Computed values

| crystal | case | theory | remark | result |
|---|---|---|---|---|
| (001)-oriented SnF4 surface | reaction Sn* + 4 F* + 2 HBr(g) → Sn vacancy + SnF2Br2(g) + 2 HF(g) at a top Sn atom (originally bonded to 6 F), surface unit cell of 1.65 nm² | r²SCAN+rVV10 | this method missed its lab check on which materials etch | overall reaction energy per atom removed 3.40 eV |
| rock salt AlN with As on 4.17% of the anion sites | stress-free, Al48N46As2 cell | r²SCAN+rVV10 | - | cell volume normalised by the number of cation sites 17.25 Å3 |